| compound | symmetry | measured | functional | result |
|---|---|---|---|---|
| Nb4Cr | I4/m | - | DFT (r2SCAN) | single-crystal elastic constant C33 255.2 GPa; single-crystal elastic constant C44 2.02 GPa; νH 0.464; longitudinal acoustic velocity (polycrystalline average) 4.897 km/s; aggregate shear-wave velocity VS 1.274 km/s; θD^el 169.3 K |
| NbNi4 | I4/m | - | hybrid DFT (HSE06) | single-crystal elastic constant C33 289.7 GPa; single-crystal elastic constant C44 111.7 GPa; νH 0.347; longitudinal acoustic velocity (polycrystalline average) 5.893 km/s; aggregate shear-wave velocity VS 2.854 km/s; θD^el 420.9 K |
| K3H2Br | P-3m1 | - | DFT (LDA) | single-crystal elastic constant C33 27.45 GPa; single-crystal elastic constant C44 14.10 GPa; νH 0.243; longitudinal acoustic velocity (polycrystalline average) 3.732 km/s; aggregate shear-wave velocity VS 2.174 km/s; θD^el 246.5 K |
| CsKTe | R-3m | - | DFT-PBEsol | single-crystal elastic constant C33 20.35 GPa; single-crystal elastic constant C44 5.80 GPa; νH 0.307; longitudinal acoustic velocity (polycrystalline average) 2.411 km/s; aggregate shear-wave velocity VS 1.273 km/s; θD^el 114.8 K |
| YZrGe | P4/nmm | - | DFT-PBEsol | single-crystal elastic constant C33 184.3 GPa; single-crystal elastic constant C44 49.12 GPa; νH 0.279; longitudinal acoustic velocity (polycrystalline average) 4.893 km/s; aggregate shear-wave velocity VS 2.709 km/s; θD^el 318.8 K |
| SrNiZnAl2 | I4mm | - | hybrid DFT (HSE06) | single-crystal elastic constant C33 92.32 GPa; single-crystal elastic constant C44 39.00 GPa; νH 0.293; longitudinal acoustic velocity (polycrystalline average) 4.803 km/s; aggregate shear-wave velocity VS 2.600 km/s; θD^el 320.4 K |
| SrRhCoP2 | I-4m2 | - | hybrid DFT (HSE06) | single-crystal elastic constant C33 118.6 GPa; single-crystal elastic constant C44 41.71 GPa; νH 0.256; longitudinal acoustic velocity (polycrystalline average) 5.470 km/s; aggregate shear-wave velocity VS 3.132 km/s; θD^el 402.2 K |
| Cs3RbTeHI | I4mm | - | DFT-PBEsol | single-crystal elastic constant C33 22.59 GPa; single-crystal elastic constant C44 4.02 GPa; frequency of the highest optical mode at Γ in the computed cell 627.6 1/cm; ΔH_mix relative to Cs4TeHI (I4mm) and Rb4TeHI (I4mm) 15.83 meV atom⁻¹; νH 0.297; longitudinal acoustic velocity (polycrystalline average) 2.112 km/s |
| MgAs2O6 | P-31m | - | DFT (r2SCAN) | single-crystal elastic constant C33 201.1 GPa; single-crystal elastic constant C44 65.09 GPa; νH 0.251; longitudinal acoustic velocity (polycrystalline average) 7.466 km/s; aggregate shear-wave velocity VS 4.305 km/s; θD^el 661.8 K |
| TaRhPtZn | I-4m2 | - | hybrid DFT (HSE06) | single-crystal elastic constant C33 399.5 GPa; single-crystal elastic constant C44 106.7 GPa; νH 0.329 |
| CdIn2SiO6 | R3 | - | DFT-PBEsol | single-crystal elastic constant C33 218.6 GPa; single-crystal elastic constant C44 48.65 GPa; νH 0.336; longitudinal acoustic velocity (polycrystalline average) 6.064 km/s; aggregate shear-wave velocity VS 3.013 km/s; θD^el 446.7 K |
| Na2PtBr6 | R-3 | - | HSE06+D3(BJ) | single-crystal elastic constant C33 25.07 GPa; single-crystal elastic constant C44 10.66 GPa; frequency of the highest optical mode at Γ in the computed cell 243.4 1/cm; νH 0.277 |
| AlRh6Si4 | P-6m2 | - | DFT-PBEsol | single-crystal elastic constant C33 268.9 GPa; single-crystal elastic constant C44 95.27 GPa; νH 0.349; longitudinal acoustic velocity (polycrystalline average) 6.247 km/s; aggregate shear-wave velocity VS 3.009 km/s; θD^el 420.5 K |
| Pt2PdCu3 | P4/mmm | - | DFT-PBEsol | single-crystal elastic constant C33 222.8 GPa; single-crystal elastic constant C44 104.4 GPa; direction-averaged ωp 6.414 eV; basal-plane Drude plasma energy ħω_p 6.667 eV; free-carrier plasma energy in the c direction 5.877 eV; ρ0λ averaged over transport directions 7.620 10⁻¹⁶ Ω m² |
| LuYRu2Si2 | P4mm | - | DFT-PBEsol | single-crystal elastic constant C33 167.3 GPa; single-crystal elastic constant C44 47.29 GPa; direction-averaged ωp 3.423 eV; basal-plane Drude plasma energy ħω_p 3.421 eV; free-carrier plasma energy in the c direction 3.426 eV; ρ0λ averaged over transport directions 16.19 10⁻¹⁶ Ω m² |
| YAg | P63/mmc | - | DFT (r2SCAN) | single-crystal elastic constant C33 77.10 GPa; single-crystal elastic constant C44 32.82 GPa; νH 0.412 |
| Y3NiGa3Si2 | P-62m | - | DFT-PBEsol | single-crystal elastic constant C33 184.6 GPa; single-crystal elastic constant C44 90.97 GPa; νH 0.250; longitudinal acoustic velocity (polycrystalline average) 5.352 km/s; aggregate shear-wave velocity VS 3.090 km/s; θD^el 388.5 K |
| Ca2Cu2PAs | P-6m2 | - | hybrid DFT (HSE06) | single-crystal elastic constant C33 96.15 GPa; single-crystal elastic constant C44 40.68 GPa; νH 0.211; longitudinal acoustic velocity (polycrystalline average) 5.553 km/s; aggregate shear-wave velocity VS 3.361 km/s; θD^el 411.9 K |
| Zr2Nb2Cu | I4/mmm | - | DFT-PBEsol | single-crystal elastic constant C33 159.0 GPa; single-crystal elastic constant C44 44.11 GPa; direction-averaged ωp 4.631 eV; basal-plane Drude plasma energy ħω_p 5.160 eV; free-carrier plasma energy in the c direction 3.330 eV; ρ0λ averaged over transport directions 9.146 10⁻¹⁶ Ω m² |
| Hf4ZnGaN2 | P-6m2 | - | DFT-PBEsol | single-crystal elastic constant C33 256.9 GPa; single-crystal elastic constant C44 112.3 GPa; νH 0.240; longitudinal acoustic velocity (polycrystalline average) 5.001 km/s; aggregate shear-wave velocity VS 2.923 km/s; θD^el 389.8 K |
| RhCu4 | I4/m | - | DFT-PBEsol | single-crystal elastic constant C33 235.5 GPa; single-crystal elastic constant C44 89.42 GPa; νH 0.355; longitudinal acoustic velocity (polycrystalline average) 5.196 km/s; aggregate shear-wave velocity VS 2.466 km/s; θD^el 362.2 K |
| Sr2CaSbBr2Cl | P4/mmm | - | PBEsol+D3 | single-crystal elastic constant C33 89.82 GPa; single-crystal elastic constant C44 11.55 GPa; frequency of the highest optical mode at Γ in the computed cell 204.6 1/cm; νH 0.251; longitudinal acoustic velocity (polycrystalline average) 3.925 km/s; aggregate shear-wave velocity VS 2.264 km/s |
| Ir2PdGe3 | P4/mmm | - | DFT-PBEsol | single-crystal elastic constant C33 210.2 GPa; single-crystal elastic constant C44 28.85 GPa; direction-averaged ωp 5.583 eV; basal-plane Drude plasma energy ħω_p 5.319 eV; free-carrier plasma energy in the c direction 6.077 eV; ρ0λ averaged over transport directions 9.069 10⁻¹⁶ Ω m² |
| Mg4RhCu | I422 | - | DFT-PBEsol | single-crystal elastic constant C33 123.5 GPa; single-crystal elastic constant C44 37.43 GPa; νH 0.274; longitudinal acoustic velocity (polycrystalline average) 5.281 km/s; aggregate shear-wave velocity VS 2.947 km/s; θD^el 373.9 K |
| Ti3GaN | P4/mbm | - | DFT (r2SCAN) | single-crystal elastic constant C33 229.0 GPa; single-crystal elastic constant C44 44.39 GPa; νH 0.335; longitudinal acoustic velocity (polycrystalline average) 6.885 km/s; aggregate shear-wave velocity VS 3.433 km/s; θD^el 479.7 K |
| Mg2Pd | P-3m1 | - | DFT-PBEsol | single-crystal elastic constant C33 133.0 GPa; single-crystal elastic constant C44 27.03 GPa; direction-averaged ωp 7.242 eV; basal-plane Drude plasma energy ħω_p 7.318 eV; free-carrier plasma energy in the c direction 7.089 eV; ρ0λ averaged over transport directions 9.571 10⁻¹⁶ Ω m² |
| InGeSbS | P3m1 | - | rev-vdW-DF2 | single-crystal elastic constant C33 25.74 GPa; single-crystal elastic constant C44 15.39 GPa; νH 0.247 |
| low quartz (SiO2) | - | C33 107.2 GPa (alpha quartz, single crystal), C44 57.8 GPa (α (trigonal), single crystal, 298 K), longitudinal speed of sound 5900 m/s (quartz), transverse speed of sound 3.94 km/s (α-quartz), Debye temperature 572 K (alpha-quartz, single crystal, 298 K, from elastic constants) | DFT-PBEsol | single-crystal elastic constant C33 88.44 GPa; single-crystal elastic constant C44 52.42 GPa; longitudinal acoustic velocity (polycrystalline average) 5.646 km/s; aggregate shear-wave velocity VS 3.914 km/s; θD^el 540.3 K |
| LiInS2 | R-3m | - | DFT-PBEsol | single-crystal elastic constant C33 79.81 GPa; single-crystal elastic constant C44 28.92 GPa; νH 0.226; longitudinal acoustic velocity (polycrystalline average) 4.920 km/s; aggregate shear-wave velocity VS 2.926 km/s; θD^el 365.9 K |
| TiTa3Zr2N6 | R32 | - | DFT-PBEsol | single-crystal elastic constant C33 611.4 GPa; single-crystal elastic constant C44 144.1 GPa; νH 0.263; longitudinal acoustic velocity (polycrystalline average) 7.021 km/s; aggregate shear-wave velocity VS 3.983 km/s; θD^el 598.9 K |
| Ba2CdWO6 | I4/m | - | DFT (LDA) | single-crystal elastic constant C33 227.9 GPa; single-crystal elastic constant C44 27.80 GPa; νH 0.365; longitudinal acoustic velocity (polycrystalline average) 5.075 km/s; aggregate shear-wave velocity VS 2.342 km/s; θD^el 326.2 K |
| Hf2W3Mn | R-3m | - | DFT-PBEsol | single-crystal elastic constant C33 332.6 GPa; single-crystal elastic constant C44 80.75 GPa; νH 0.327; longitudinal acoustic velocity (polycrystalline average) 4.710 km/s; aggregate shear-wave velocity VS 2.390 km/s; θD^el 311.4 K |